At the AM05 level, the (010) surface of NbW2Mo in Immm (4.5 Å film) (remark: doubtful: it includes the strain energy of another functional's geometry) shows a surface energy of 3.30 J/m².

According to r2SCAN+D3(BJ), the (11-20) surface of RbGaPH in P3m1 (5.9 Å film) has a surface energy of 0.54 J/m².

At the DFT (LDA) level, the (101̄1) facet of Au₃SnBi₃ in R3̄ (13.6 Å thick film) (remark: doubtful: it includes the strain energy of another functional's geometry) shows a surface energy of 0.43 J/m².

According to DFT-PBEsol, the (010) surface of ZrGeO4 in P21/c (9.3 Å film) has a surface energy of 1.05 J/m².

At the DFT-PBEsol level, the (010) surface of ScVO4 in P2/c (10.4 Å film) shows a surface energy of 0.25 J/m².

According to DFT (LDA), the (110) facet of TiFe₂In in P4/mmm (8.5 Å thick film) (remark: doubtful: it includes the strain energy of another functional's geometry) has a surface energy of 2.01 J/m².

According to rigid-ion Morse (force field), the (112̄0) facet of Ca₂MgO₃ in P3̄m1 (6.5 Å thick film) has a surface energy of 1.39 J/m².

At the DFT (r2SCAN) level, the (112̄0) facet of HfAuIn in P6̄m2 (9.3 Å thick film) shows a surface energy of 1.26 J/m².